gaseous CoHCl(CO)2(NO) | PW6B95-D3(BJ)//ωB97X-D3(BJ) (remark: spin-contaminated) | energy of the triplet relative to the singlet: 33.9 kJ/mol
gaseous [V(nPr)4]2 | ωB97M(2)//PBE0-D3(BJ) (remark: a ground state's spin is unsure) | energy of the triplet relative to the singlet: 0.0 kJ/mol
gaseous As(NMe2) | r2SCAN-D4//PBE0-D3(BJ) (remark: a ground state's spin is unsure) | energy of the triplet relative to the singlet: -4.6 kJ/mol
gaseous RhHBr2 | PBE0-D3(BJ) (remark: a ground state's spin is unsure) | energy of the triplet relative to the singlet: -11.9 kJ/mol
gaseous HfI2 | ωB97M(2)//PBE0-D3(BJ) | energy of the triplet relative to the singlet: 29.6 kJ/mol
gaseous Ru(PF3)3 | r2SCAN-D4//PBE0-D3(BJ) (remark: a ground state's spin is unsure) | energy of the triplet relative to the singlet: 3.6 kJ/mol
gaseous Ru(CO)3 | r2SCAN-D4//ωB97X-D3(BJ) | energy of the triplet relative to the singlet: 33.9 kJ/mol
gaseous RhCl3 | r2SCAN-D4//ωB97X-D3(BJ) (remark: a ground state's spin is unsure) | energy of the triplet relative to the singlet: -22.6 kJ/mol | energy of the quintet relative to the singlet: -10.9 kJ/mol
gaseous [V(iPr)4]2 | ωB97M(2)//PBE0-D3(BJ) (remark: a ground state's spin is unsure) | energy of the triplet relative to the singlet: 0.0 kJ/mol
gaseous MoCpCl(CO)2 | PBE0-D3(BJ)//ωB97X-D3(BJ) | energy of the triplet relative to the singlet: 7.4 kJ/mol
gaseous Co(NH2NH)(CO)3 | PBE0-D3(BJ)//ωB97X-D3(BJ) | energy of the triplet relative to the singlet: 32.8 kJ/mol
gaseous IrH(acac)(OH), acac: acetylacetonate | ωB97M-V//ωB97X-D3(BJ) | energy of the triplet relative to the singlet: 24.5 kJ/mol
gaseous Ru(N(CH3)2)Cl3 | r2SCAN-D4//ωB97X-D3(BJ) | energy of the triplet relative to the singlet: 16.3 kJ/mol
gaseous NiH(NH2)Cl2 | r2SCAN-D4//ωB97X-V (remark: spin-contaminated; a species has a lower, rearranged form) | energy of the triplet relative to the singlet: 30.9 kJ/mol
gaseous Cr(PF3)5 | r2SCAN-D4//PBE0-D3(BJ) | energy of the triplet relative to the singlet: 41.5 kJ/mol
gaseous HfCl2 | PBE0-D3(BJ) | energy of the triplet relative to the singlet: 24.9 kJ/mol
gaseous Ni(dmap)2, dmap: 1-dimethylamino-2-propoxo | r2SCAN-D4//PBE0-D3(BJ) (remark: a ground state's spin is unsure) | energy of the triplet relative to the singlet: 21.9 kJ/mol
gaseous [V(NHMe)4]2 | PBE0-D3(BJ) (remark: a ground state's spin is unsure) | energy of the triplet relative to the singlet: 0.6 kJ/mol
gaseous Os(PF3)4 | ωB97M(2)//PBE0-D3(BJ) | energy of the triplet relative to the singlet: 43.7 kJ/mol
gaseous ScBr | PBE0-D3(BJ) (remark: a ground state's spin is unsure) | energy of the triplet relative to the singlet: -11.7 kJ/mol
gaseous RuO(N(CH3)2)F3 | r2SCAN-D4//ωB97X-D3(BJ) | energy of the triplet relative to the singlet: 44.9 kJ/mol
gaseous Pd(C5Me5)2 | r2SCAN-D4//PBE0-D3(BJ) (remark: a ground state's spin is unsure) | energy of the triplet relative to the singlet: 14.0 kJ/mol
gaseous [VEt4]2 | r2SCAN-D4//PBE0-D3(BJ) (remark: a ground state's spin is unsure; a species has a lower, rearranged form) | energy of the triplet relative to the singlet: 0.1 kJ/mol
gaseous Mo(N(CH3)2)3Cl | PBE0-D3(BJ)//ωB97X-D3(BJ) | energy of the triplet relative to the singlet: 8.4 kJ/mol
gaseous CoHI(CO)2(NO) | PW6B95-D3(BJ)//ωB97X-D3(BJ) (remark: spin-contaminated) | energy of the triplet relative to the singlet: 43.7 kJ/mol
gaseous CoH(NH2)(CO)2(NO) | PW6B95-D3(BJ)//ωB97X-D3(BJ) (remark: spin-contaminated; a species has a lower, rearranged form) | energy of the triplet relative to the singlet: 32.3 kJ/mol
gaseous [Mo(NH2)5]2 | ωB97M(2)//PBE0-D3(BJ) (remark: a ground state's spin is unsure) | energy of the triplet relative to the singlet: 0.2 kJ/mol
gaseous NbCp(CO)3 | PBE0-D3(BJ)//ωB97X-D3(BJ) | energy of the triplet relative to the singlet: 12.1 kJ/mol
gaseous [V(NEtMe)4]2 | r2SCAN-D4//PBE0-D3(BJ) (remark: a ground state's spin is unsure) | energy of the triplet relative to the singlet: 0.3 kJ/mol
gaseous [WMe5]2 | PBE0-D3(BJ) | energy of the triplet relative to the singlet: 12.5 kJ/mol
gaseous PdBr2 | ωB97M(2)//PBE0-D3(BJ) (remark: a ground state's spin is unsure) | energy of the triplet relative to the singlet: 23.1 kJ/mol
gaseous CoCp(CO)(NCMe), NCMe: acetonitrile | ωB97M-V//PBE0-D3(BJ) (remark: a ground state's spin is unsure) | energy of the triplet relative to the singlet: 1.8 kJ/mol